1. Ba2ZnReO6 in Fm-3m: r2SCAN meta-GGA E_form -2.4 eV atom⁻¹
2. ordered Cd0.8Zn0.2Te in I-4: NEVPT2 E(⁴T_1(F)) of Co²⁺ 0.618 eV, d–d excitation energy to the ⁴T_1(P) state of Co(II) 2.21 eV
3. MgPt7Si2 in I4/mmm: r2SCAN+rVV10 mass density 15.76 g cm⁻³, E_compound − E_competing phases -20 meV/atom, energy of cohesion 6.14 eV atom⁻¹, DOS at the Fermi level 0.44 per eV per atom
4. YAlTeO6 in P-31c: G0W0 from r2SCAN, before the exciton calculated fundamental gap from G0W0 without electron–hole interaction 6.60 eV
5. HfF in Fm-3m: r2SCAN meta-GGA V/N 14 Å3/atom
6. Zr2B in R-3m, (0001) facet: RPBE RPBE-calculated hydrogen adsorption energy ΔE_H* -1.053 eV
7. YBiSe3 in Pnma, (001) facet: r2SCAN+rVV10 E_vac − E_VBM (semilocal DFT) 5.76 eV, E_vac − E_CBM (semilocal DFT) 4.46 eV
8. LiAu3Ga in P21/m, neutral Ga vacancy, Ga-rich chemical potentials: r2SCAN meta-GGA energy of formation 1.0 eV
9. In2MoO6 in P42/mnm: r2SCAN+rVV10 bulk modulus 195 GPa
10. SrCoAsH in P4/nmm: r2SCAN meta-GGA E_form -0.7 eV atom⁻¹
11. ThGe2 in Cmcm, (021) surface: r2SCAN meta-GGA work function 4.2 eV
12. FeNbSe3 in P21/m: r2SCAN+rVV10 E_form -0.7 eV atom⁻¹
13. GdBiS3 in Pnma: r2SCAN+rVV10 (remark: the magnetic order is undecided) net magnetization 0.0 μ_B/atom
14. DyAl3C3 in P63/mmc: r2SCAN meta-GGA (remark: 4f moments left out) net magnetization 0.0 μ_B/atom
15. Rb4SeBr2 in I41/amd: DD-r2SCANH with spin-orbit coupling calculated band gap 4.3 eV
16. Cd3BeTe4 in I-42m, neutral Cd vacancy: r2SCAN+rVV10 change in net spin moment caused by a single vacancy 0.00 μ_B